A ruthenium-for-titanium substitution in rutile titanium dioxide (charge +1, spin 3/2, about D2h symmetry, nucleus: Ti with 6 O at 1.90 to 2.00 Å, 3.01 Å from the atom with the most spin, mean of 2 alike) was studied in DD-PBE0 on HSE06 geometries (remark: not checked against measurements), where its ⁴⁷Ti quadrupolar coupling constant equals -15.8 MHz.
Within PBEsol on HSE06 geometries, a Si vacancy (charge +1; spin moment 1 μB; 6.8 Å into the 4H-SiC from the interface; nearest its centre are C at 0.5 Å, C at 1.7 Å and C at 1.7 Å) in a stack of 4H-SiC(11-20) with an overlayer of SiO2 (remark: atoms' shifts narrowly missed their lab check; one small model of the interface; atoms move off their sites) is found to have an initial-state shift in the 1s binding energy of one carbon atom caused by the defect centered 0.5 Å away of 2.79 eV, a defect-induced C 1s BE shift without final-state effects (one atom 1.7 Å from the defect center, lower signed value of the 2 site types there) of 1.09 eV, an initial-state contribution to the defect-induced C 1s binding-energy shift ΔE_B, averaged over 2 atoms 1.7 Å from the defect center (algebraically higher of 2 distinct shifts at that distance) of 1.17 eV, an initial-state contribution to the defect-induced Si 2p binding-energy shift ΔE_B, averaged over 5 atoms 3.0 Å from the defect center (algebraically lower of 2 distinct shifts at that distance) of 0.41 eV, an initial-state Si 2p BE shift due to the defect for the atom with the higher of 2 distinct values 3.0 Å from its center of 0.45 eV and an initial-state contribution to the defect-induced Si 2p binding-energy shift ΔE_B, averaged over 3 atoms 3.1 Å from the defect center (algebraically lower of 2 distinct shifts at that distance) of 0.30 eV.
Within binary-encounter-Bethe (BEB) theory on G0W0 levels//ωB97X-D3(BJ), gaseous Ta(NtBu)(NEtMe)3 (name: (tert-butylimido)tris(ethylmethylamido)tantalum (TBTEMT)) (remark: not checked against measurements) is found to have a Maxwellian electron-impact ionization rate coefficient at T_e = 2 eV of 2.2e-15 m³/s, a Maxwellian electron-impact ionization rate coefficient at T_e = 3 eV of 1.4e-14 m³/s, a Maxwellian electron-impact ionization rate coefficient at T_e = 5 eV of 8.3e-14 m³/s and a Maxwellian electron-impact ionization rate coefficient at T_e = 10 eV of 4e-13 m³/s.
A Ga atom (bonded to 4 O at 1.84 to 1.88 Å) in non-crystalline In-Ga oxide of metal composition In:Ga = 1:2 (sample 6, generated by quenching, no defect introduced) was studied in LAK on r2SCAN geometries (remark: such values missed their lab check; a learned potential made the glass), where its ⁷¹Ga C_Q equals -18.1 MHz.
Within rev-vdW-DF2, cyclo[C(O)CHCH2CHCHCHCHCH]* → cyclo[C(O)CCH2CHCHCHCHCH]* + H* on Rh(100) (remark: not checked against measurements) is found to have a ΔE_r (each adsorbed species calculated separately) of 0.49 eV.
Within HSE06, Ge on Y's site next to interstitial H in cubic Y2O3 in Ia-3 (in its lowest form at each charge) (remark: not checked against measurements) is found to have a lowest eigenvalue of the elastic dipole tensor in charge state 0 (positive for lattice expansion) of 4.5 eV, a second-largest principal component of the elastic dipole tensor for charge state 0 (positive if the defect expands the lattice) of 7.2 eV and a largest eigenvalue of the defect force-dipole tensor at charge 0 (positive when the defect expands the lattice) of 9.7 eV.
Within r2SCAN+rVV10, polar orthorhombic (Pca21) Hf0.25Zr0.75O2 with Sr on 6.25% of the cation sites and compensating vacancies on 3.12% of the O sites (zero pressure, one Zr23Hf7Sr2O62 SQS) is found to have an average low-frequency dielectric constant at constant strain of 24.4, a low-frequency dielectric constant along [100], the long axis, at constant strain of 21.7, a static relative permittivity ε_r along the b axis at constant strain of 24.5 and a static dielectric constant along the polar c axis at fixed strain of 27.1.
the gas-phase abstraction Ru(CH2CHCH2)2(cod) + CH3 → Ru(cyclo[CH2CH2CHCHCH2CHCHCH])(CH2CHCH2)2 + CH4 (cod: 1,5-cyclooctadiene) was studied in transition-state theory with Eckart tunneling on PW6B95-D3(BJ)//ωB97X-D3(BJ) (remark: not checked against measurements), where its common logarithm of the high-pressure limiting rate coefficient in cm³ molecule⁻¹ s⁻¹ at 100 °C equals -15.8, its common logarithm of the high-pressure limiting rate coefficient in cm³ molecule⁻¹ s⁻¹ at 200 °C equals -15.3, its common logarithm of the high-pressure limiting rate coefficient in cm³ molecule⁻¹ s⁻¹ at 300 °C equals -14.9 and its common logarithm of the high-pressure limiting rate coefficient in cm³ molecule⁻¹ s⁻¹ at 400 °C equals -14.6.